We ran MACE-MPA-0 (machine-learned potential) on Pd2 Sc1 Sn2 Ta1 (No. 160) and found that its Voigt–Reuss–Hill shear modulus is 39.37 GPa, its aggregate Young's modulus Y (VRH) is 106.5 GPa, its elastic stiffness c11 is 179.7 GPa, its elastic stiffness c12 is 93.76 GPa, its elastic stiffness c13 is 92.42 GPa and its elastic stiffness c33 is 165.1 GPa.
When the (10-10) surface of CSi2 (P-3m1) (11.1 Å film) is calculated with non-SCC DFTB (tight binding), the γ_surf is 1.6 J/m².